{"compound": "Ta₂CAs", "space_group": "R3m, #160", "method": "DFT (r2SCAN)", "elastic stiffness constant C11 [GPa]": 368, "elastic stiffness constant C12 [GPa]": 118, "elastic stiffness constant C13 [GPa]": 186, "elastic stiffness constant C33 [GPa]": 407, "elastic stiffness constant C44 [GPa]": 168, "elastic stiffness constant C14 [GPa]": -14.3}
{"compound": "MgPt₆Ge", "space_group": "P4/mmm, #123", "method": "DFT (r2SCAN)", "elastic stiffness constant C11 [GPa]": 297, "elastic stiffness constant C12 [GPa]": 185, "elastic stiffness constant C13 [GPa]": 177, "elastic stiffness constant C33 [GPa]": 303, "elastic stiffness constant C44 [GPa]": 89.5, "elastic stiffness constant C66 [GPa]": 102}
{"compound": "Ag(NH₃)CN", "space_group": "Pbcm, #57", "method": "r2SCAN+rVV10", "elastic stiffness constant C44 [GPa]": 4.5, "elastic stiffness constant C55 [GPa]": 11.7, "elastic stiffness constant C66 [GPa]": 4.2}
{"compound": "C₄H₁₂O₁₀Sr", "space_group": "P1̄, #2", "method": "r2SCAN+rVV10", "elastic stiffness constant C44 [GPa]": 10.7, "elastic stiffness constant C55 [GPa]": 17.3, "elastic stiffness constant C66 [GPa]": 6.0, "elastic stiffness constant C14 [GPa]": -0.6, "elastic stiffness constant C15 [GPa]": 12.0, "elastic stiffness constant C16 [GPa]": 1.0}
{"compound": "Sr2LaMn2O7", "space_group": "I4/mmm", "method": "r2SCAN+U", "elastic stiffness constant C11 [GPa]": 271, "elastic stiffness constant C12 [GPa]": 92.1, "elastic stiffness constant C13 [GPa]": 94.0, "elastic stiffness constant C33 [GPa]": 277, "elastic stiffness constant C44 [GPa]": 82.4, "elastic stiffness constant C66 [GPa]": 93.3}
{"compound": "KC6HO4Cl2·2H2O", "space_group": "P21/c", "method": "r2SCAN+rVV10", "elastic stiffness constant C46 [GPa]": 2.4}
{"compound": "LaPdGa3Ge", "space_group": "I4mm", "method": "DFT (r2SCAN)", "elastic stiffness constant C11 [GPa]": 136, "elastic stiffness constant C12 [GPa]": 44.0, "elastic stiffness constant C13 [GPa]": 63.4, "elastic stiffness constant C33 [GPa]": 102, "elastic stiffness constant C44 [GPa]": 42.4, "elastic stiffness constant C66 [GPa]": 30.6}
{"compound": "CsAlSbH", "space_group": "R3m, #160", "method": "r2SCAN+rVV10", "elastic stiffness constant C11 [GPa]": 60.9, "elastic stiffness constant C12 [GPa]": 24.9, "elastic stiffness constant C13 [GPa]": 12.3, "elastic stiffness constant C33 [GPa]": 48.6, "elastic stiffness constant C44 [GPa]": 17.2, "elastic stiffness constant C14 [GPa]": 2.6}
{"compound": "Sr₃Au₄Ga₂", "space_group": "C2/m, #12", "method": "DFT (r2SCAN)", "elastic stiffness constant C46 [GPa]": -4.4}
{"compound": "Fe₂B₇", "space_group": "Pbam, #55", "method": "DFT (r2SCAN)", "elastic stiffness constant C44 [GPa]": 204, "elastic stiffness constant C55 [GPa]": 244, "elastic stiffness constant C66 [GPa]": 248}
{"compound": "GdTiO3", "space_group": "Pnma", "method": "r2SCAN+U", "elastic stiffness constant C44 [GPa]": 78.0, "elastic stiffness constant C55 [GPa]": 78.8, "elastic stiffness constant C66 [GPa]": 89.8}
{"compound": "Fe₆Zn₂CN", "space_group": "C2/m, #12", "method": "DFT (r2SCAN)", "elastic stiffness constant C11 [GPa]": 253, "elastic stiffness constant C12 [GPa]": 121, "elastic stiffness constant C13 [GPa]": 94.2, "elastic stiffness constant C22 [GPa]": 298, "elastic stiffness constant C23 [GPa]": 97.8, "elastic stiffness constant C33 [GPa]": 311}